DFT results

r2SCAN, from the optical spectrum run on Ni₂Si₂Th (I4/mmm) finished: ωp,intra = 5.21 eV
r2SCAN, from the optical spectrum run on SnSb2 (P-3m1) finished: ωp,intra = 9.85 eV
PBEsol, from the optical spectrum run on AlAu₂Ti₂ (I4/mmm), wavelength: 300, thickness: 10 finished: ωp,intra = 3.71 eV
r2SCAN, from the optical spectrum run on AlRu₂Th (Fm-3m) finished: ωp,intra = 4.47 eV
PBEsol, from the optical spectrum run on CaPdGe3 (I4mm), wavelength: 633, thickness: 10 finished: ωp,intra = 5.20 eV
r2SCAN, from the optical spectrum run on Li2MgIn3 (Pmma), wavelength: 190, thickness: 10 finished: ωp,intra = 5.81 eV
r2SCAN, from the optical spectrum run on CuPb₃Zr₅ (P6₃/mcm) finished: ωp,intra = 2.70 eV
r2SCAN, from the optical spectrum run on Si₂Zr₃ (P4/mbm) finished: ωp,intra = 3.56 eV
r2SCAN, from the optical spectrum run on CaGa₂Zn₃ (P6/mmm) finished: ωp,intra = 6.48 eV
r2SCAN, from the optical spectrum run on NO₂SrW (Pmma) finished: ωp,intra = 4.38 eV
r2SCAN, from the optical spectrum run on AlCuLi (Imma) finished: ωp,intra = 5.38 eV
r2SCAN, from the optical spectrum run on niobium monocarbide (NbC) (P6₃/mmc) finished: ωp,intra = 5.42 eV
r2SCAN+rVV10, from the optical spectrum run on S₅SeTa₃ (P31m) finished: ωp,intra = 4.49 eV
r2SCAN+rVV10, from the optical spectrum run on Cu3Au-type Cu₃Pt finished: ωp,intra = 6.84 eV
r2SCAN, from the optical spectrum run on ZnAl3 (Pm-3m), wavelength: 200, thickness: 10 finished: ωp,intra = 11.86 eV
r2SCAN+rVV10, from the optical spectrum run on C54 niobium disilicide finished: ωp,intra = 3.75 eV [lab value: NbSi2 (P6222): plasma energy = 2.3 eV (optical)]